[r2SCAN ΔSCF on r2SCAN+rVV10 geometries] clean AlN(101̄0) surface, Cl atom (bonded to N of the surface) of reacted Cl2 (split into Cl (on Al) and Cl (on N)), surface coverage 1.08 nm⁻² (remark: not checked against measurements; other products may be lower): Cl 2p3/2 initial-state shift vs Cl bound to Cl in gaseous Cl₂ = 0.03 eV
[r2SCAN ΔSCF on r2SCAN+rVV10 geometries] bare zinc-blende ZnS(110), Cl atom (bonded to Mo; one of 2 alike) of intact adsorbed MoO2Cl2, surface coverage 0.82 nm⁻² (remark: not checked against measurements): Cl 2p3/2 CLS in the initial-state approximation, relative to Cl bonded to Mo in isolated MoO₂Cl₂ molecules = -0.50 eV
[r2SCAN ΔSCF on r2SCAN+rVV10 geometries] am-HfO₂ with a surface F concentration of 6.7 at./nm², Cl atom (bonded to 2 F, and to O of the surface) of intact adsorbed ClF3, surface coverage 0.84 nm⁻² (remark: not checked against measurements; one small patch, and a learned potential made the glass; the surface is metastable, as it has a lower form; partly dissociated, with a bond stretched by over 18%; at best metastable, as a reacted form is lower): initial-state Cl 2p3/2 chemical shift referenced to Cl bonded to 3 F atoms in the free ClF₃ molecule = -0.56 eV